DFT results

| Compound | Symmetry | System | Functional | Remark | Result |
|---|---|---|---|---|---|
| monoclinic MgAg$_2$SiSe$_3$S(001) surface | Cm | outermost layer a half layer of Ag, subsurface 2 Se, from the bulk band edges | r2SCAN meta-GGA | - | electron affinity 3.69 eV |
| rhombohedral ErNaS$_2$ | R-3m | missing S atom, under the most favorable growth conditions for the defect | r2SCAN with HSE06 band edges | further charges may be stable | formation energy with Fermi level at valence band top (charge +2) -3.56 eV; formation energy with Fermi level at valence band top (charge +1) -1.64 eV; formation energy with Fermi level at valence band top (charge 0) 1.16 eV |
| monoclinic Al$_4$P$_6$S$_{18}$ | C2 | self-trapped hole (STH) | r2SCAN+rVV10 | - | trapping energy 0.06 eV; level above valence band 0.31 eV; distortion energy 0.25 eV |
| dreyerite (bismuth vanadate) | - | substitutional F impurity at the O site, under the most favorable growth conditions for the defect | r2SCAN with HSE06 band edges | further charges may be stable | formation energy with Fermi level at valence band top (charge +1) -1.86 eV; formation energy with Fermi level at valence band top (charge 0) 0.90 eV; formation energy with Fermi level at valence band top (charge -1) 5.48 eV |
| cubic GaCoV$_6$(110) surface | Pm-3 | outermost layer CoGa, subsurface 2 V | r2SCAN meta-GGA | - | work function 4.74 eV |
| orthorhombic magnesium silicon nitride | Pna2$_1$ | missing Mg atom | r2SCAN with HSE06 band edges | further charges may be stable | unpaired electrons (charge -1) 1; unpaired electrons (charge -2) 0.00 |
| orthorhombic RhMnSe$_2$ | Pmm2 | - | r2SCAN+rVV10 | - | calculated band gap 0.00 eV |
| hexagonal lanthanum oxide | - | substitutional Zr impurity at the La site complexed with a substitutional Y impurity at the La site | PBE0 | - | transition level above valence band (+1/-1) 5.16 eV |
| cubic GaVMn$_2$(111) surface | Fm-3m | outermost layer Mn, subsurface Ga | r2SCAN meta-GGA | - | work function 3.29 eV |
| CsPbPSe4 | Pnma | (100) surface, ending in Cs over Se, from the bulk band edges | r2SCAN+rVV10 | - | electron affinity 1.89 eV |
| Bi2Ti2O7 | C2/m | Nb on Ti's site | HSE06 hybrid DFT | - | transition level above valence band (+1/0) 3.44 eV; transition level below conduction band (+1/0) 0.41 eV; transition level above valence band (0/-1) 3.47 eV; transition level below conduction band (0/-1) 0.38 eV; transition level above valence band (-1/-2) 3.56 eV; transition level below conduction band (-1/-2) 0.29 eV |
| tetragonal Zn$_3$IrCa(100) surface | P4/nmm | outermost layer CaIrZn, subsurface 2 Zn and, on the other side, outermost layer 2 Zn, subsurface CaIrZn | r2SCAN meta-GGA | - | mean surface energy 1.01 J/m²; mean tensile surface stress averaged over directions 1.3 N/m |